DFT results

Calculations on an O atom (bonded to 3 Ga; 1.97 Å from the defect) at an O vacancy (charge +2; the missing O was bonded to 3 Ga; nearest metals Ga at 1.8 Å, Ga at 2.0 Å, Ga at 2.3 Å, Ga at 2.5 Å and Ga at 3.2 Å) in amorphous In-Ga oxide (In:Ga = 1:5) with r2SCAN meta-GGA (remark: not checked against measurements; a learned potential made the glass; includes a lasting rearrangement of the glass; without the cell's charged background, about 0.2 eV higher per unit of positive charge; with the core hole its sign may differ) yield an initial-state O 1s core-level binding energy shift relative to the O average in the defect-free film of -0.14 eV and an initial-state O 1s core-level shift (CLS) from the same atom's binding energy in the pristine structure of 0.13 eV.

With r2SCAN meta-GGA, we obtain for an O atom (bonded to 2 In, 1 Ga and 1 Zn; 4.00 Å from the defect) at interstitial H (charge -1; as a hydroxyl; nearest metals Ga at 2.4 Å, Ga at 2.7 Å, Ga at 2.7 Å, Zn at 2.7 Å and Zn at 2.7 Å) in In-Ga-Zn oxide (amorphous, 1:3:2 metal atomic ratio) (remark: not checked against measurements; a learned potential made the glass; metals trap two of the electrons, and in HSE06 such forms are almost never as stable as charge +1; includes a lasting rearrangement of the glass; without the cell's charged background, about 0.2 eV higher per unit of positive charge; with the core hole its sign may differ) an initial-state O 1s core-level binding energy shift relative to the O average in the defect-free film of 0.30 eV and an initial-state O 1s core-level shift (CLS) from the same atom's binding energy in the pristine structure of 0.07 eV.

With r2SCAN meta-GGA, we obtain for an O atom (bonded to 2 In and 1 Ga; 2.50 Å from the defect) at an O vacancy holding one H (charge -1; as H on metal; the missing O was bonded to 2 In and 1 Ga; nearest metals Ga at 1.9 Å, In at 2.1 Å, In at 2.3 Å, In at 3.2 Å and Ga at 3.3 Å) in amorphous ternary oxide containing indium and gallium in a mole ratio of 2 to 1 (remark: not checked against measurements; a learned potential made the glass; metals trap two of the electrons, and in HSE06 such forms are almost never as stable as charge +1; without the cell's charged background, about 0.2 eV higher per unit of positive charge; with the core hole its sign may differ) an initial-state O 1s core-level binding energy shift relative to the O average in the defect-free film of -0.27 eV and an initial-state O 1s core-level shift (CLS) from the same atom's binding energy in the pristine structure of -0.36 eV.

With r2SCAN meta-GGA, we obtain for an O atom (bonded to 1 In and 2 Ga; 2.65 Å from the defect) at an O vacancy holding one H (charge -1; as H on metal; the missing O was bonded to 1 In and 2 Ga; nearest metals Ga at 1.8 Å, In at 2.4 Å, Ga at 2.8 Å, In at 3.4 Å and Ga at 3.5 Å) in In-Ga-Zn oxide (amorphous, 3:2:1 metal atomic ratio) (remark: not checked against measurements; a learned potential made the glass; it may ionize in a larger cell; metals trap two of the electrons, and in HSE06 such forms are almost never as stable as charge +1; without the cell's charged background, about 0.2 eV higher per unit of positive charge; with the core hole its sign may differ) an initial-state O 1s core-level binding energy shift relative to the O average in the defect-free film of 0.31 eV and an initial-state O 1s core-level shift (CLS) from the same atom's binding energy in the pristine structure of 0.14 eV.

With r2SCAN meta-GGA, we obtain for an O atom (bonded to 4 In; 3.98 Å from the defect) at an O vacancy holding one H (charge +1; as H on metal; the missing O was bonded to 3 In; nearest metals In at 2.0 Å, In at 2.0 Å, In at 2.2 Å, Zn at 3.3 Å and In at 3.6 Å) in amorphous In-Zn oxide (In:Zn = 5:1) (remark: not checked against measurements; a learned potential made the glass; without the cell's charged background, about 0.2 eV higher per unit of positive charge; with the core hole its sign may differ) an initial-state O 1s core-level binding energy shift relative to the O average in the defect-free film of 0.18 eV and an initial-state O 1s core-level shift (CLS) from the same atom's binding energy in the pristine structure of 0.08 eV.

With r2SCAN meta-GGA, we obtain for an O atom (bonded to 3 Ga; 2.82 Å from the defect) at an O vacancy with one H 3.9 Å away (charge -1; as H on metal; the missing O was bonded to 2 Ga and 2 Zn; the metals nearest to the vacant site are Ga at 1.4 Å, Ga at 1.7 Å, Ga at 2.1 Å, Ga at 3.0 Å and Ga at 3.6 Å) in amorphous ternary oxide containing gallium and zinc in a mole ratio of 5 to 1 (remark: not checked against measurements; a learned potential made the glass; metals trap two of the electrons; without the cell's charged background, about 0.2 eV higher per unit of positive charge; with the core hole its sign may differ) an initial-state O 1s core-level binding energy shift relative to the O average in the defect-free film of 0.16 eV and an initial-state O 1s core-level shift (CLS) from the same atom's binding energy in the pristine structure of -0.19 eV.

Calculations on an O atom (bonded to 1 Ga and 2 Zn; 2.66 Å from the defect) at an O vacancy (charge +2; the missing O was bonded to 2 Ga and 1 Zn; nearest metals Zn at 1.8 Å, Ga at 2.1 Å, Ga at 2.6 Å, Zn at 3.0 Å and Ga at 3.3 Å) in amorphous ternary oxide containing gallium and zinc in a mole ratio of 2 to 1 with r2SCAN meta-GGA (remark: not checked against measurements; a learned potential made the glass; without the cell's charged background, about 0.2 eV higher per unit of positive charge; with the core hole its sign may differ) yield an initial-state O 1s core-level binding energy shift relative to the O average in the defect-free film of -0.20 eV and an initial-state O 1s core-level shift (CLS) from the same atom's binding energy in the pristine structure of 0.04 eV.

Calculations on an O atom (bonded to 4 In; 3.38 Å from the defect) at interstitial H (charge -1; as a hydroxyl; nearest metals In at 2.4 Å, Zn at 2.5 Å, Zn at 2.5 Å, In at 2.6 Å and Zn at 3.4 Å) in amorphous In-Zn oxide (In:Zn = 1:2) with r2SCAN meta-GGA (remark: not checked against measurements; a learned potential made the glass; it may ionize in a larger cell; metals trap two of the electrons, and in HSE06 such forms are almost never as stable as charge +1; without the cell's charged background, about 0.2 eV higher per unit of positive charge; with the core hole its sign may differ) yield an initial-state O 1s core-level binding energy shift relative to the O average in the defect-free film of -0.14 eV and an initial-state O 1s core-level shift (CLS) from the same atom's binding energy in the pristine structure of -0.09 eV.

Calculations on an O atom (bonded to 1 In, 2 Ga and 1 Zn; 3.39 Å from the defect) at an O vacancy with one H 2.6 Å away (charge -1; as H on metal; the missing O was bonded to 3 In and 1 Zn; the metals nearest to the vacant site are Ga at 1.7 Å, In at 1.7 Å, In at 2.5 Å, In at 2.9 Å and Zn at 3.2 Å) in amorphous In-Ga-Zn oxide (In:Ga:Zn = 4:1:1) with r2SCAN meta-GGA (remark: not checked against measurements; a learned potential made the glass; metals trap two of the electrons, and in HSE06 such forms are almost never as stable as charge +1; without the cell's charged background, about 0.2 eV higher per unit of positive charge; with the core hole its sign may differ) yield an initial-state O 1s core-level binding energy shift relative to the O average in the defect-free film of 0.09 eV and an initial-state O 1s core-level shift (CLS) from the same atom's binding energy in the pristine structure of -0.15 eV.

Calculations on an O atom (bonded to 4 Zn; 3.24 Å from the defect) at an O vacancy with one H 2.2 Å away (charge -1; as H on metal; the missing O was bonded to 1 In and 3 Zn; the metals nearest to the vacant site are Zn at 1.6 Å, In at 1.9 Å, Zn at 2.1 Å, Zn at 2.2 Å and Zn at 3.2 Å) in amorphous ternary oxide containing indium and zinc in a mole ratio of 1 to 3 with r2SCAN meta-GGA (remark: not checked against measurements; a learned potential made the glass; the structure isn't a minimum in HSE06; it may ionize in a larger cell; metals trap two of the electrons, and in HSE06 such forms are almost never as stable as charge +1; without the cell's charged background, about 0.2 eV higher per unit of positive charge; with the core hole its sign may differ) yield an initial-state O 1s core-level binding energy shift relative to the O average in the defect-free film of -0.03 eV and an initial-state O 1s core-level shift (CLS) from the same atom's binding energy in the pristine structure of 0.05 eV.

With r2SCAN meta-GGA, we obtain for an O atom (bonded to 3 Ga; 3.94 Å from the defect) at interstitial H (charge +1; as a hydroxyl; nearest metals Zn at 2.4 Å, Ga at 2.6 Å, In at 2.7 Å, Ga at 2.9 Å and Ga at 3.3 Å) in amorphous In-Ga-Zn oxide (In:Ga:Zn = 1:4:1) (remark: not checked against measurements; a learned potential made the glass; without the cell's charged background, about 0.2 eV higher per unit of positive charge; with the core hole its sign may differ) an initial-state O 1s core-level binding energy shift relative to the O average in the defect-free film of 0.40 eV and an initial-state O 1s core-level shift (CLS) from the same atom's binding energy in the pristine structure of 0.02 eV.

Calculations on an O atom (bonded to 2 Ga and 1 Zn; 3.40 Å from the defect) at an O vacancy with one H 4.2 Å away (charge -1; as H on metal; the missing O was bonded to 1 Ga and 3 Zn; the metals nearest to the vacant site are Zn at 1.4 Å, Zn at 1.4 Å, Zn at 1.6 Å, Zn at 3.4 Å and Zn at 3.4 Å) in In-Ga-Zn oxide (amorphous, 1:3:6 metal atomic ratio) with r2SCAN meta-GGA (remark: not checked against measurements; a learned potential made the glass; metals trap two of the electrons, and in HSE06 such forms are almost never as stable as charge +1; without the cell's charged background, about 0.2 eV higher per unit of positive charge; with the core hole its sign may differ) yield an initial-state O 1s core-level binding energy shift relative to the O average in the defect-free film of -0.44 eV and an initial-state O 1s core-level shift (CLS) from the same atom's binding energy in the pristine structure of -0.09 eV.

Calculations on an O atom (bonded to 3 Zn; 3.20 Å from the defect) at an O vacancy holding one H (charge +1; as H on metal; the missing O was bonded to 1 Ga and 2 Zn; nearest metals Ga at 1.7 Å, Zn at 2.0 Å, Zn at 2.2 Å, Zn at 2.9 Å and Zn at 3.8 Å) in amorphous ternary oxide containing gallium and zinc in a mole ratio of 1 to 1 with r2SCAN meta-GGA (remark: not checked against measurements; a learned potential made the glass; without the cell's charged background, about 0.2 eV higher per unit of positive charge; with the core hole its sign may differ) yield an initial-state O 1s core-level binding energy shift relative to the O average in the defect-free film of -0.46 eV and an initial-state O 1s core-level shift (CLS) from the same atom's binding energy in the pristine structure of 0.34 eV.

Calculations on an O atom (neighbours Zn at 1.82 Å (which has 3 O), Zn at 1.98 Å (4 O), Zn at 2.03 Å (4 O), Zn at 2.03 Å (4 O); 3.03 Å from the defect) at an O vacancy (charge +2; the missing O was bonded to 5 Zn; nearest metals Zn at 2.3 Å, Zn at 2.3 Å, Zn at 2.4 Å, Zn at 2.6 Å and Zn at 2.7 Å) in amorphous Ga-Zn oxide (Ga:Zn = 1:5) with r2SCAN meta-GGA (remark: not checked against measurements; a learned potential made the glass; includes a lasting rearrangement of the glass; without the cell's charged background, about 0.2 eV higher per unit of positive charge; with the core hole its sign may differ) yield an initial-state O 1s core-level binding energy shift relative to the O average in the defect-free film of 0.75 eV and an initial-state O 1s core-level shift (CLS) from the same atom's binding energy in the pristine structure of 0.58 eV.

With r2SCAN meta-GGA, we obtain for an O atom (bonded to 2 In and 2 Ga; 3.28 Å from the defect) at interstitial H (charge +1; as a hydroxyl; nearest metals Ga at 2.5 Å, In at 2.6 Å, Ga at 2.7 Å, Ga at 2.8 Å and In at 3.2 Å) in amorphous ternary oxide containing indium and gallium in a mole ratio of 1 to 2 (remark: not checked against measurements; a learned potential made the glass; without the cell's charged background, about 0.2 eV higher per unit of positive charge; with the core hole its sign may differ) an initial-state O 1s core-level binding energy shift relative to the O average in the defect-free film of 1.00 eV and an initial-state O 1s core-level shift (CLS) from the same atom's binding energy in the pristine structure of 0.10 eV.

With r2SCAN meta-GGA, we obtain for an O atom (bonded to 2 Ga and 1 Zn; 3.02 Å from the defect) at an O vacancy (charge +2; the missing O was bonded to 1 In, 1 Ga and 2 Zn; nearest metals Zn at 1.9 Å, Ga at 2.0 Å, Zn at 2.4 Å, In at 2.5 Å and Ga at 3.2 Å) in amorphous InGaZnO4 (a-InGaZnO4) (remark: not checked against measurements; a learned potential made the glass; without the cell's charged background, about 0.2 eV higher per unit of positive charge; with the core hole its sign may differ) an initial-state O 1s core-level binding energy shift relative to the O average in the defect-free film of 0.15 eV and an initial-state O 1s core-level shift (CLS) from the same atom's binding energy in the pristine structure of 0.03 eV.